First-principles data

transition-state theory on rev-vdW-DF2//r2SCAN+rVV10 gives the etch step (*O)3Si(CH3) + HF(g) + NH3(g) → (*O)2SiF(CH3) + *OH + NH3(g) (HF breaking the Si-O back bond, with NH3 as the proton's relay) on amorphous SiO₂ surface bearing 4.1 Si-CH₃ groups per square nanometer (at the silicon atom originally bound to oxygen at 1.62, 1.64 and 1.67 Å and to carbon at 1.85 Å, with the 1.62 Å bond being cleaved, 1.45 nm² slab model) (remark: r2SCAN+rVV10 missed its lab check on barriers; may include the release of crowding strain; one patch of a glass that a learned potential made; one site of one small amorphous model; the products lie above the transition state) a log10 of the rate constant in s⁻¹ for reaction from the adsorbed state at 25 °C of 0.9, a log10 of the rate constant in s⁻¹ for reaction from the adsorbed state at 250 °C of 5.4 and a log10 of the rate constant in s⁻¹ for reaction from the adsorbed state at 600 °C of 7.9. ωB97M-V//ωB97X-D3(BJ) predicts that the gas-phase dissociation RuH2(CO)⁺ (rearranged) → RuH(CO) + H⁺ (remark: not checked against measurements; a ground state's spin is unsure) has a 0 K dissociation energy of 8.36 eV. r2SCAN molecular dynamics predicts that the recoil ejection of SiF3 from the surface of hydrogen-terminated silicon (100)-(2×1) with singly capped dimer atoms, modified by adding 3.4 × 10¹⁴ cm⁻² of HF (SiF₃ with 1 Si-Si bond to the surface given 4.776 eV of translational energy straight out along the normal, its Si starting 1.08 Å under the highest atom, single run in a 1.18 nm² cell at 0 K) has a surface-normal KE of SiF₃ at 16.3 fs of 4.03 eV, a surface-normal KE of SiF₃ at 34.3 fs of 2.91 eV, a surface-normal KE of SiF₃ at 55.3 fs of 1.85 eV, a surface-normal KE of SiF₃ at 85.3 fs of 0.83 eV and a surface-normal KE of SiF₃ at 134.8 fs of 0.21 eV. B2GP-PLYP-D3(BJ)//ωB97X-D3(BJ) gives the gas-phase DEA channel InCl₂(OH₂) + e⁻ → InCl(OH₂)⁻ (as loosely bound fragments) + Cl (remark: not checked against measurements) a thermodynamic threshold (T = 0 K) of 1.52 eV. r²SCAN predicts that in-plane Al-vacancy migration at the Σ3(111)[11̄0] symmetric tilt GB in IrAl (CsCl type) (remark: not checked against measurements) has a defect segregation energy, E_seg, from the IrAl bulk to the boundary (negative for attraction) of 1.83 eV. rev-vdW-DF2 predicts that TiCl adsorbed on Si-terminated C54 TiSi₂(111) with 8.8 × 10¹⁴ atoms/cm² of predeposited Si (lateral cell area: 1.36 nm²) has a total net Bader charge summed over the adsorbate atoms of 0.76 e, a change in surface work function after adsorption of 0.27 eV and a highest harmonic wavenumber of the adsorbate of 420 1/cm. scalar-relativistic MP2 gives the isolated neutral B–Co diatomic system (energy: CM frame, scattering: classical, potential: repulsive part, state: lowest found) (remark: not checked against measurements; far from CCSD(T), as second order isn't enough) an elastic momentum-transfer cross section Q_m at 100 eV of 1.69 Å², an elastic momentum-transfer cross section Q_m at 300 eV of 0.984 Å², an elastic momentum-transfer cross section Q_m at 1000 eV of 0.436 Å² and an elastic momentum-transfer cross section Q_m at 3000 eV of 0.177 Å². HSE06 on r2SCAN geometries predicts that an O atom (bonded to 2 In, 1 Ga and 1 Zn at 1.86 to 2.24 Å) in amorphous indium gallium zinc oxide with an atomic ratio of In:Ga:Zn = 3:1:2 (sample 1, generated by quenching, no defect introduced) (remark: such values missed their lab check; a learned potential made the glass) has a nuclear quadrupole coupling constant C_Q of ¹⁷O of 1.51 MHz. HISS gives O-vacancy defect near the interface of an amorphous HfO₂ film on amorphous In₃GaZn₂O₈ (2.0 Å into the amorphous In3GaZn2O8 from interface 2, total charge +2, reaction: H in the O vacancy + H on a nearby anion → the vacancy + H2) (remark: one path at one site in one model; not checked against measurements) a forward energy barrier of 1.36 eV, a reverse barrier of 0.29 eV and a reaction energy, ΔE of 1.07 eV. rev-vdW-DF2 + harmonic transition-state theory predicts that outdiffusion of atomic carbon at the cobalt/silicon-terminated CoSi(100) surface (carbon at 1.3 atoms per nm², moving from its lowest energy minimum at depths of 2.15 to 4.3 Å to its lowest at depths up to 2.15 Å) (remark: not checked against measurements) has a log₁₀[k(200 °C)/s⁻¹] of 9.2, a log₁₀[k(300 °C)/s⁻¹] of 9.9 and a log₁₀[k(400 °C)/s⁻¹] of 10.4. ωB97M-V//ωB97X-D3(BJ) predicts that loss of neutral O₂CH from Ir(O₂CH)₃⁻ to form Ir(O₂CH)₂⁻ in the gas phase (remark: not checked against measurements; a ground state's spin is unsure) has a 0 K dissociation energy of 3.84 eV. r2SCAN+rVV10 gives zinc blende GaN with Y on 25% of the cation sites (stress-free, one quasi-random Ga36Y12N48 cell) an average volume per cation of 25.55 Å^3.